PET-OMat-S (machine-learned potential) predicts that B3 beryllium selenide (+1.5% biaxial strain in the (001) plane) has a κ$_{l}$,avg (300 K) of 96.73 W/(m·K), a κ$_{L}$ perpendicular to c at room temperature of 96.85 W/(m·K), a lattice contribution to the c-axis thermal conductivity at room temperature of 96.49 W/(m·K) and a directionally averaged lattice thermal conductivity at room temperature without isotope scattering of 224.4 W/(m·K).

PET-OMAD-S (machine-learned potential) predicts that hexagonal Al1 Ga1 In2 O6 [P$\bar{6}$m2] (under biaxial strain of +0.8% in the (0001) plane) has a κ$_{l}$,avg (300 K) of 17.65 W/(m·K), a κ$_{L}$ perpendicular to c at room temperature of 18.73 W/(m·K), a lattice contribution to the c-axis thermal conductivity at room temperature of 15.49 W/(m·K) and a directionally averaged lattice thermal conductivity at room temperature without isotope scattering of 17.71 W/(m·K).

GGA-PBEsol gives Ag$_{2}$CdGeSe$_{4}$ [I-4] (remark: doubtful) a κ$_{l}$,avg (300 K) of 0.739 W/(m·K), a κ$_{L}$ perpendicular to c at room temperature of 0.724 W/(m·K), a lattice contribution to the c-axis thermal conductivity at room temperature of 0.770 W/(m·K) and a directionally averaged lattice thermal conductivity at room temperature without isotope scattering of 0.742 W/(m·K).

PET-OMat-S (machine-learned potential) predicts that InGaAl2N4 [P-42m] has a κ$_{l}$,avg (300 K) of 78.17 W/(m·K), a κ$_{L}$ perpendicular to c at room temperature of 84.95 W/(m·K), a lattice contribution to the c-axis thermal conductivity at room temperature of 64.60 W/(m·K) and a directionally averaged lattice thermal conductivity at room temperature without isotope scattering of 79.71 W/(m·K).

GGA-PBEsol gives AgGaMg$_{2}$Se$_{4}$ [I-42m] (remark: doubtful) a κ$_{l}$,avg (300 K) of 2.455 W/(m·K), a κ$_{L}$ perpendicular to c at room temperature of 2.511 W/(m·K), a lattice contribution to the c-axis thermal conductivity at room temperature of 2.344 W/(m·K) and a directionally averaged lattice thermal conductivity at room temperature without isotope scattering of 2.486 W/(m·K).

r2SCAN meta-GGA gives Mg3ZnO4 [R-3m] a κ$_{l}$,avg (300 K) of 12.72 W/(m·K), a κ$_{L}$ perpendicular to c at room temperature of 15.93 W/(m·K), a lattice contribution to the c-axis thermal conductivity at room temperature of 6.290 W/(m·K) and a directionally averaged lattice thermal conductivity at room temperature without isotope scattering of 13.33 W/(m·K).

GGA-PBEsol gives Pb4SnSTe4 [R-3m] (remark: doubtful) a κ$_{l}$,avg (300 K) of 1.221 W/(m·K), a lattice contribution to the c-axis thermal conductivity at room temperature of 1.348 W/(m·K) and a directionally averaged lattice thermal conductivity at room temperature without isotope scattering of 1.224 W/(m·K).

When unstrained AlN (P63mc) is measured, the thermal conductivity is 180 W/(m K) (ceramic, sintered). When unstrained AlN (hexagonal, P63mc) is measured, the thermal conductivity is 285 W/(m K). PET-OMat-S (machine-learned potential) predicts that aluminum nitride [R3m] (-0.8% uniaxial strain along [0001]) has a κ$_{l}$,avg (300 K) of 201.4 W/(m·K), a κ$_{L}$ perpendicular to c at room temperature of 223.4 W/(m·K) and a directionally averaged lattice thermal conductivity at room temperature without isotope scattering of 201.6 W/(m·K).